- GaPr3O6 (No. 36): r2SCAN+rVV10 density 6.43 g/cm^3, ΔE vs. competing phases -3 meV/atom
- TaAuO4 (No. 2): r2SCAN+U density 9.33 g/cm^3, ΔE vs. competing phases 101 meV/atom
- Pb3Sr (No. 221): DFT-r2SCAN density 9.40 g/cm^3, ΔE vs. competing phases 8 meV/atom, crystal binding energy relative to isolated atoms 3.01 eV/atom, D(EF) 0.25 per eV per atom
- CaAsP2 (No. 2): DFT-r2SCAN density 3.45 g/cm^3, ΔE vs. competing phases 9 meV/atom, crystal binding energy relative to isolated atoms 3.65 eV/atom
- ullmannite-type IrBiS: DFT-r2SCAN density 12.15 g/cm^3, ΔE vs. competing phases -29 meV/atom, crystal binding energy relative to isolated atoms 4.44 eV/atom; vs observed: density 12.41 g/cm³ (pyrite type, 298 K, ordered, X-ray density)
- SnHgAg2Te3S (No. 8): r2SCAN+rVV10 density 6.44 g/cm^3, ΔE vs. competing phases 46 meV/atom, crystal binding energy relative to isolated atoms 2.81 eV/atom
- ZnIr3Y3 (No. 63): DFT-r2SCAN density 10.50 g/cm^3, ΔE vs. competing phases 12 meV/atom, crystal binding energy relative to isolated atoms 5.87 eV/atom, D(EF) 0.54 per eV per atom
- KCd2Br5 (P21/m): r2SCAN+rVV10 density 4.15 g/cm^3, ΔE vs. competing phases 75 meV/atom, crystal binding energy relative to isolated atoms 2.60 eV/atom
- GaCd2CuS4 (No. 8): DFT-r2SCAN density 4.62 g/cm^3, ΔE vs. competing phases 74 meV/atom, crystal binding energy relative to isolated atoms 3.27 eV/atom
- PtGe2 (Pnnm): DFT (LDA) density 11.03 g/cm^3, ΔE vs. competing phases -10 meV/atom, D(EF) 0.33 per eV per atom
- VCaF5 (No. 15): DFT-r2SCAN density 3.05 g/cm^3, crystal binding energy relative to isolated atoms 5.27 eV/atom
- CrTiC2 (No. 166): DFT-PBEsol density 5.76 g/cm^3, ΔE vs. competing phases 112 meV/atom, D(EF) 0.45 per eV per atom
- Ni3Mg2O5 (No. 71): r2SCAN+U density 5.50 g/cm^3, ΔE vs. competing phases 8 meV/atom
- Ti3Co3Li4Sb2O16 (No. 8): r2SCAN+U+rVV10 density 4.81 g/cm^3, ΔE vs. competing phases 37 meV/atom
- B2 NiMn: DFT-r2SCAN density 7.57 g/cm^3, ΔE vs. competing phases -65 meV/atom, crystal binding energy relative to isolated atoms 4.23 eV/atom, D(EF) 0.51 per eV per atom
- Na3Ag (Pmmn): DFT-r2SCAN density 2.75 g/cm^3, ΔE vs. competing phases 72 meV/atom, crystal binding energy relative to isolated atoms 1.48 eV/atom, D(EF) 0.34 per eV per atom
- Ba2Mg (I4/mmm): vdW-DF3-opt2 density 3.53 g/cm^3, ΔE vs. competing phases 1 meV/atom, D(EF) 1.25 per eV per atom
- Mg2BaLi2Si2 (No. 166): rev-vdW-DF2 density 2.73 g/cm^3, ΔE vs. competing phases -1 meV/atom, D(EF) 0.12 per eV per atom
- GaZnAgS3 (No. 122): DFT-r2SCAN density 4.51 g/cm^3, ΔE vs. competing phases 17 meV/atom, crystal binding energy relative to isolated atoms 3.39 eV/atom
- LuPdGa2 (Cmcm): DFT-r2SCAN density 9.91 g/cm^3, ΔE vs. competing phases -33 meV/atom, crystal binding energy relative to isolated atoms 4.34 eV/atom, D(EF) 0.34 per eV per atom
- LuTiSbO6 (P312): DFT-r2SCAN density 6.70 g/cm^3, ΔE vs. competing phases 30 meV/atom, crystal binding energy relative to isolated atoms 5.99 eV/atom
- Ru3Mo (No. 194): DFT-r2SCAN density 11.86 g/cm^3, ΔE vs. competing phases -21 meV/atom, crystal binding energy relative to isolated atoms 6.17 eV/atom, D(EF) 0.98 per eV per atom
- calcium trisulfide (No. 41): r2SCAN+rVV10 density 2.58 g/cm^3, ΔE vs. competing phases 88 meV/atom, crystal binding energy relative to isolated atoms 4.02 eV/atom
- Au3Rb3P2 (No. 166): r2SCAN+rVV10 density 6.68 g/cm^3, ΔE vs. competing phases -51 meV/atom, crystal binding energy relative to isolated atoms 3.18 eV/atom
- GaAg3Sc4 (No. 123): DFT-PBEsol density 6.24 g/cm^3, ΔE vs. competing phases 8 meV/atom, D(EF) 0.80 per eV per atom
- SnAuY2 (No. 38): DFT-r2SCAN density 7.87 g/cm^3, ΔE vs. competing phases 17 meV/atom, crystal binding energy relative to isolated atoms 4.64 eV/atom, D(EF) 0.35 per eV per atom
- PdSb2 (Pa-3): DFT-r2SCAN density 8.37 g/cm^3, ΔE vs. competing phases -41 meV/atom, crystal binding energy relative to isolated atoms 3.41 eV/atom, D(EF) 0.29 per eV per atom; vs observed: density 8.625 g/cm³ (pyrite, 298 K)
- Sc3As2Se (No. 71): DFT-r2SCAN density 4.92 g/cm^3, ΔE vs. competing phases -3 meV/atom, crystal binding energy relative to isolated atoms 5.11 eV/atom, D(EF) 0.30 per eV per atom
- AlFeLa2O6 (No. 148): r2SCAN+U density 6.55 g/cm^3, ΔE vs. competing phases 21 meV/atom
- MgFe(CO3)2 (R-3): r2SCAN+U density 3.49 g/cm^3, ΔE vs. competing phases -1 meV/atom; vs observed: MgFe(CO3)2 (pistomesite, R-3c): density 3.5 g/cm³
- NiFe4 (No. 166): DFT-r2SCAN density 8.06 g/cm^3, ΔE vs. competing phases 21 meV/atom, crystal binding energy relative to isolated atoms 4.69 eV/atom, D(EF) 0.59 per eV per atom
- PtSmGe2 (No. 71): DFT-r2SCAN density 10.30 g/cm^3, ΔE vs. competing phases -25 meV/atom, D(EF) 0.28 per eV per atom